{"compound": "In4 Sr3 Zn2", "space_group": "C2/m", "method": "r2SCAN", "average QTAIM atomic volume of Sr [Å3]": 21.3, "average QTAIM atomic volume of Zn [Å3]": 25.1, "average QTAIM atomic volume of In [Å3]": 35.8}
{"compound": "In2 Mg1 Sc9", "space_group": "P4/mmm", "method": "r2SCAN", "ΔHf [eV atom⁻¹]": -0.2}
{"compound": "Ag1 Ca2 Pd4 Sb3", "space_group": "P-4m2", "method": "r2SCAN", "Re(ε) at 633 nm": -5.3, "imaginary part of the relative permittivity at 633 nm": 9.5}
{"compound": "Tc2O3Cl4", "space_group": "C2/m", "method": "r2SCAN+rVV10", "Tc–O nearest-neighbor distance [Å]": 1.82, "Tc–Cl nearest-neighbor distance [Å]": 2.27}
{"compound": "K3Ca2HgF9", "space_group": "P-3m1", "method": "HSE06", "theoretical energy band gap [eV]": 5.6}
{"compound": "Ca1 Pd1 Te1", "space_group": "P-6m2", "method": "r2SCAN", "Pd–Te nearest-neighbor distance [Å]": 2.63, "Ca–Pd nearest-neighbor distance [Å]": 3.33}
{"compound": "UNi5", "space_group": "F-43m", "method": "r2SCAN", "electric field gradient Vzz at U [×10²¹ V/m²]": 0.00}
{"compound": "Cu1 O6 P2", "space_group": "C2/c", "method": "HSE06", "theoretical energy band gap [eV]": 4.7}
{"compound": "Hf1 Ir6 Ru1", "space_group": "P4/mmm", "system": "99Ru Mössbauer spectrum", "method": "r2SCAN", "δIS (Ru, rel. to Ru metal) [mm/s]": -0.19, "eQV_zz(Ru) [mm/s]": 0.16, "electric field gradient Vzz at Ru [×10²¹ V/m²]": 2.02, "EFG asymmetry parameter η at the Ru site": 0.00}
{"compound": "dittmarite-type KNiPO4·H2O", "method": "r2SCAN+U shifted to the HSE06 gap", "refractive index for 589 nm light polarised parallel to the a-axis": 1.64, "nb(589 nm)": 1.64, "c-axis refractive index at 589 nm": 1.66}
{"compound": "Ba2 N3 V1", "space_group": "Cmcm", "method": "r2SCAN", "hole effective mass along the c axis [m0]": 4.0, "hole mass along the b-axis [m0]": 4.8, "hole effective mass along a [m0]": 5.0}
{"compound": "ordered RuGe0.5Si0.5", "space_group": "P4/mmm", "system": "99Ru Mössbauer spectrum", "method": "r2SCAN", "δIS (Ru, rel. to Ru metal) [mm/s]": -0.54, "eQV_zz(Ru) [mm/s]": 0.04, "electric field gradient Vzz at Ru [×10²¹ V/m²]": 0.51, "EFG asymmetry parameter η at the Ru site": 0.00}
{"compound": "Ir1 Ni6 W1", "space_group": "Fmmm", "method": "r2SCAN", "imaginary part of the interband dielectric function at 0.5 eV": 139, "imaginary part of the interband dielectric function at 0.75 eV": 111, "imaginary part of the interband dielectric function at 1 eV": 82, "imaginary part of the interband dielectric function at 1.25 eV": 56, "imaginary part of the interband dielectric function at 1.5 eV": 44, "imaginary part of the interband dielectric function at 2 eV": 32}
{"compound": "B2 O12 Pb6 W1", "space_group": "Cmcm", "method": "r2SCAN+rVV10 shifted to the HSE06 gap", "refractive index for 589 nm light polarised parallel to the a-axis": 2.24, "nb(589 nm)": 2.22, "c-axis refractive index at 589 nm": 2.23}
{"compound": "Pd4 Sc3 Y1", "space_group": "P4/mmm", "method": "r2SCAN", "Sc–Pd nearest-neighbor distance [Å]": 2.85, "Y–Pd nearest-neighbor distance [Å]": 2.95}
{"compound": "Br6 Ca1 Mn1 Na2", "space_group": "R3", "method": "HSE06", "magnitude of the largest Mn magnetic moment within atomic spheres [μB]": 4.57}
{"compound": "CaPtAuAl5", "space_group": "Imm2", "method": "r2SCAN", "density of states at the Fermi level [per eV per atom]": 0.24}
{"compound": "La1 N4 Sr2 Ta1", "space_group": "Pmn21", "method": "r2SCAN", "size of the La NMR quadrupolar coupling CQ [MHz]": 36.1, "maximum lanthanum nuclear quadrupole resonance (NQR) frequency [MHz]": 7.15, "electric field gradient Vzz at Ta [×10²¹ V/m²]": 19.4, "EFG asymmetry parameter η at the Ta site": 0.39, "size of the Ta NMR quadrupolar coupling CQ [MHz]": 1486, "maximum tantalum nuclear quadrupole resonance (NQR) frequency [MHz]": 314}
{"compound": "Rb2U3PuO12", "space_group": "R-3m", "method": "HSE06", "theoretical energy band gap [eV]": 3.2}
{"compound": "B1 H1 O3 Rb2", "space_group": "Pnma", "method": "r2SCAN", "hole effective mass along a [m0]": 2.1}
{"compound": "ordered SrZr0.5Ti0.5O3", "space_group": "Fm-3m", "method": "r2SCAN", "conduction-band effective mass [m0]": 0.73}
{"compound": "Bi2 Ga1 O6 Sc1", "space_group": "P21/c", "method": "r2SCAN", "bulk elastic modulus [GPa]": 176}
{"compound": "Mn2 Na2 Te6 V1", "space_group": "C2/m", "method": "r2SCAN+rVV10", "ΔHf [eV atom⁻¹]": -0.6}
{"compound": "YRh4In3", "space_group": "R-3m", "method": "r2SCAN", "imaginary part of the interband dielectric function at 3 eV": 12, "imaginary part of the interband dielectric function at 5 eV": 7.6}